ωB97X-D3(BJ) gives the ligand redistribution ZrH3Cl(g) + SiH4(g) → ZrH4(g) + SiH3Cl(g) a d(Zr–H) of the new bond in the first product of 1.85 Å, a BO_Mayer(Zr–H) of the new bond in product 1 of 0.96, a q_Zr (Hirshfeld, product 1) of 0.73 e, a Si-Cl distance (new bond, second product) of 2.05 Å, a Mayer bond order of the new Si-Cl bond in the second product of 1.13 and a q(Si) (Hirshfeld, second product) of 0.34 e.